Calculations on NbO$_2$ (niobium oxide) in P2$_1$/c with DFT-r2SCAN yield a calculated density of 5.90 g cm⁻³, a signed distance to the hull of all other phases (positive above) of -22 meV atom⁻¹ and a crystal binding energy relative to isolated atoms of 6.83 eV per atom. When NbO2 (I41/a) is measured, the density is 5.9 g/cm³ (single crystal, 293 K). When NbO2 (tetragonal, I41/a) is measured, the cohesive energy is 6.9272 eV per atom (0 K). With DFT-r2SCAN, we obtain for the (01-18) surface of Ti2VC2 in R-3m a surface energy γ of 1.98 J/m^2. With the study of a defect (r2SCAN, against HSE06's band edges), we obtain for the point defect $\mathrm{V_{O}}$ in Ga$_2$Si$_2$O$_7$ in P2$_1$/c a defect formation energy at mid-gap under the most favorable growth conditions of 1.08 eV. Calculations on the point defect $\mathrm{V_{Zn}}^{0}$ in Cd$_2$Zn$_2$TeSe$_3$ in C2 (Zn-rich conditions) with DFT-r2SCAN yield a formation energy of 3.36 eV. With DFT-r2SCAN, we obtain for MoGeSi in P4/nmm a calculated density of 7.26 g cm⁻³, a signed distance to the hull of all other phases (positive above) of -6 meV atom⁻¹, a crystal binding energy relative to isolated atoms of 5.04 eV per atom and a D(E$_F$) of 0.12 per eV per atom. Calculations on Zn2InGaO5 in P63/mmc (carriers: holes) with DFT-HSE06 (remark: or more) yield a largest eigenvalue of the HSE06 hole effective mass tensor of 50 m_0. Calculations on Zr$_2$NbGe$_2$ (zirconium niobium germanide) in P4/mbm with DFT-r2SCAN yield an atomic volume of 18.5 Å3/atom. With r2SCAN+rVV10, we obtain for Rb$_{12}$O$_3$Br$_5$ in P$\bar{6}$2m a calculated density of 3.40 g cm⁻³, a signed distance to the hull of all other phases (positive above) of 28 meV atom⁻¹, a crystal binding energy relative to isolated atoms of 2.78 eV per atom and a D(E$_F$) of 0.11 per eV per atom. Calculations on Sr8Ga16S31 in P1 with DFT-r2SCAN yield a calculated density of 3.55 g cm⁻³, a signed distance to the hull of all other phases (positive above) of 26 meV atom⁻¹ and a crystal binding energy relative to isolated atoms of 4.10 eV per atom. Calculations on BiScSe3 in P21/m with r2SCANh yield a calculated direct band gap of 1.93 eV, a calculated band gap including spin-orbit coupling of 1.02 eV, a calculated density of 5.81 g cm⁻³ and a signed distance to the hull of all other phases (positive above) of 26 meV atom⁻¹. With r2SCAN+rVV10, we obtain for the point defect $\mathrm{V_{Sb}}^{0}$ in ScSbTe$_3$ in Pnma a vacancy-induced Δμ$_{tot}$ of 0.69 Bohr magnetons. With r2SCANh, we obtain for Sr$_{16}$Ge$_{15}$TaO$_{48}$ in Fm$\bar{3}$m a ΔE$_f$ of -2.50 eV per atom.